At the DFT-PBEsol level, the {100}-microfaceted close-packed step (A step) on the (111) surface of cubic Al [Fm-3m] (unreconstructed monatomic step, vicinal (557) surface, terrace width 13.9 Å, Al atom with coordination number 7 (cutoff 3.41 Å)) shows a z − z_bulk (z along the outward normal of the vicinal surface) of -0.08 Å and a mean signed deviation of bond lengths from their bulk values of -1.0 %.
According to RPBE//r2SCAN+rVV10, the reaction 1/2 Cl2(g) → Cl(surface) on initially clean Ru(0001) after adsorption of 4.0 Cl atoms per nm² (lateral cell area of 0.76 nm²) (remark: r2SCAN+rVV10 missed its lab check) has an average ΔE of reaction over the coverage range from zero to the present coverage of -2.03 eV and a mean energy change of the reaction on going from 1.3 nm⁻² to this coverage of -2.02 eV.
At the rev-vdW-DF2//r2SCAN+rVV10 level, the reaction O-H* + MoO2Cl2 → O-MoO2Cl* + HCl (first ligand exchange) on hydroxylated MgO(111) with 13.1 μ-OH per nm² (0.91 nm² slab cell) (remark: r2SCAN+rVV10 missed its lab check on barriers) shows a forward reaction barrier from the adsorbed state of 0.26 eV, a transition-state energy relative to the separated reactants of -0.86 eV, a ΔE‡_rev (referenced to an intermediate) of 0.69 eV and an energetic span of the reaction path, desorption included (largest rise from any state to a later one) of 0.48 eV.
At the DFT-PBEsol level, polar orthorhombic (Pca21) Hf0.5Zr0.5O2 with W on 6.25% of the cation sites and compensating vacancies on 3.12% of the cation sites (stress-free, one quasi-random Zr15Hf14W2O64 cell, single domain, axis 1 the long one and 3 along the polarization as counted from fluorite) (remark: not checked against measurements) shows an elastic constant C44 of 79 GPa, an elastic constant C55 of 80 GPa and an elastic constant C66 of 116 GPa.
According to DFT (LDA), antipolar orthorhombic Pbca ZrO2 with a strontium cation fraction of 3.12% and a compensating oxygen-vacancy concentration of 1.56% of O sites (+3% biaxial strain relative to the polar phase's (001) plane, lowest-energy orientation for this phase, one Zr31SrO63 SQS cell) (remark: not checked against measurements) has an energy relative to the polar o-phase (Pca2_1) film of -34.1 meV per formula unit.
At the LC-ωPBE-D3(BJ)/SMD//B3LYP-D4 level, the aqueous cleavage of the Si-Si bond of Si(SiH3)F2-SiH3 (a cluster model of silicon) by HF2⁻ (3 further explicit waters, etchant at 1 mol/L, associative path) (remark: this method missed its lab check; the change with temperature is unreliable) shows a common logarithm of the transition-state theory (TST) rate per bond per second in 1 molar etchant at 80 °C of -1.3.
At the DD-RSH-CAM level, a Nb(Ga) center in rhombohedral GaInZnO4 [R3m] shows a ZPL for capture of a valence-band hole (initial charge state +1) of 4.13 eV, a Franck-Condon shift dFC for capture of a hole by a center of charge +1 of 1.16 eV, an average vibrational quantum for hole capture by a center of charge +1 of 82 meV, a lower bound on the Huang–Rhys factor S for hole capture in charge state +1 of 14.1, a classical NMP hole-capture barrier (initial charge state +1) of 1.90 eV and an emission peak energy for radiative hole capture in charge state +1 of 2.97 eV.
According to r2SCAN molecular dynamics, one impact of a neutral 5 eV F atom on bare m-HfO2(-111) surface (0° off-normal, 0 K slab, initial line of flight 0.80 Å from O (z = 1.2 Å) and 1.59 Å from Hf (z = 1.2 Å), depth z positive into the slab from the outermost host atom) (remark: the total energy wasn't well conserved; one trajectory, not a mean) has a projectile kinetic energy at 59.1 fs of 0.59 eV, a projectile kinetic energy at 87.6 fs of 0.65 eV, a projectile kinetic energy at 114.6 fs of 0.21 eV, a projectile kinetic energy at 144.6 fs of 0.69 eV, a projectile kinetic energy at 210.6 fs of 0.08 eV and a projectile kinetic energy at 252.3 fs of 0.13 eV.
According to DFT (r2SCAN), a v(Al) center in tetragonal TaAl3 [I4/mmm] (TiAl3 prototype, Pearson symbol tI8) (remark: this method missed its lab check on diffusion in compounds) has an effective formation energy at 300 °C and exact stoichiometry of 1.68 eV.
At the LAK ΔSCF on r2SCAN geometries level, a Ga atom (neighbours O at 1.84, 1.92 and 1.97 Å; H at 1.52 Å; nearest metal Ga at 2.89 Å; 1.52 Å from the defect) at interstitial H (charge -1; as H on metal; nearest metals Ga at 1.5 Å, Ga at 2.3 Å, Ga at 3.0 Å, Ga at 3.4 Å and Ga at 3.5 Å) in a-Ga2O3 (remark: not checked against measurements; a learned potential made the glass; usually not the lowest form at this charge; includes a lasting rearrangement of the glass; without the cell's charged background, about 0.2 eV higher per unit of positive charge) shows a Ga 2p binding energy relative to the average for gallium in the defect-free film of -0.15 eV.
According to ωB97M-V//r2SCAN+rVV10, NH2 on Si(111) terminated by one Cl atom per surface Si atom (adsorbed as the whole molecule, 0.87 per square nanometre) (remark: not checked against measurements; distant slab atoms move, so it may depend on the cell's size; at best metastable, as a reacted form is lower in r2SCAN+rVV10) has an adsorption energy, negative when adsorption is favourable of -1.23 eV.
According to ωB97M-V//ωB97X-D3(BJ), the fragmentation pathway [ScF3]⁺ → ScF2 + [F]⁺ (gas phase) (remark: not checked against measurements) has a dissociation energy at 0 K of 11.22 eV.